DFT results

Q: What does DFT-r2SCAN give for CrB-type ScSi (space group Cmcm) (-3% uniaxial strain along [010], other dimensions held) (remark: without LO-TO splitting)?
A: The highest optical phonon frequency at Γ is 415 cm-1.

Task: estimate the PET-OMat-S (machine-learned potential) result for Na2ZnSnSe4 (space group I-42m, no. 121).
Answer: incompressibility 30 GPa

Q: What does v2-sregTM give for high-temperature hexagonal BaAl2O4?
A: The theoretical bandgap is 3.87 eV.
When BaAl2O4 (P63) is measured, the band gap is 5.8 eV (approximate).

Q: What does PBEsol+DMFT give for Pt8NiPd (space group P4/m, no. 83) (-0.8% biaxial strain in the (001) plane)?
A: The largest local d moment surviving at long times in the paramagnet is 0.513 μB, the largest instantaneous d-electron local moment is 1.056 μB and the quasiparticle mass renormalization is 1.208.

Q: What does PBEsol0 give for La3GaO6 (space group Cmc2_1, no. 36) (at 12 GPa)?
A: The theoretical min. direct gap is 6.438 eV.

Q: What does DD-PBE0 give for SiAsH (space group P3m1)?
A: The theoretical bandgap is 2.71 eV.

Q: What does PET-OMat-S (machine-learned potential) give for ordered Ag3AuTe0.5Se1.5 (space group R3, no. 146)?
A: The transverse acoustic velocity v_T in polycrystalline form is 0.921 km/s and the Debye temperature derived from elastic moduli is 108.4 K.

Task: estimate the rigid-ion Morse (force field) result for ZrGeO4 (space group Cmmm, no. 65) (-0.75% biaxial strain in the (010) plane).
Answer: E(ε) − E(0) 2.980 meV per atom and mean in-plane stress σ_∥ (positive = tensile) -5.861 GPa

Q: What does HSEsol give for MnCoNi10 (space group C2/m)?
A: The DOS near E_F (about ±0.4 eV) is 0.332 states/eV per atom, the spin polarization around the Fermi energy is -39.12 % and the maximum site-projected spin moment is 3.887 μB.

Q: What does DFT-r2SCAN give for ordered WSi0.75Ge1.25 (space group Imm2, no. 44) (at 5 GPa)?
A: The lowest zone-center optical phonon frequency (negative if imaginary) is 133.4 cm-1.

Task: estimate the MACE-MPA-0 (machine-learned potential) result for Sc2Zr2O7 (space group Fd-3m, no. 227).
Answer: arithmetic mean of the Voigt and Reuss shear moduli 71.85 GPa, E_Hill 187.4 GPa, c11 311.8 GPa, c12 83.52 GPa, c44 52.24 GPa and isotropic Poisson ratio (VRH) 0.304

Q: What does LC-ωPBE give for NaSe (space group C2/m, no. 12)?
A: The theoretical min. direct gap is 6.906 eV.

Q: What does DFT-PBEsol give for CdZnSi2SbP3 (space group P1) (at 6 GPa)?
A: The theoretical bandgap is 0.79 eV.

Task: estimate the vdW-DF2 result for Ba3MgO4 (space group Pm-3m).
Answer: incompressibility 71 GPa

Q: What does DFT-PBEsol give for Y6C3Se2S (space group C2/m) (at 1.5 GPa)?
A: The lowest zone-center optical phonon frequency (negative if imaginary) is 127.1 cm-1.

Task: estimate the DFT-PBEsol result for Hf2ZnGa5 (space group Cmmm, no. 65).
Answer: incompressibility 113 GPa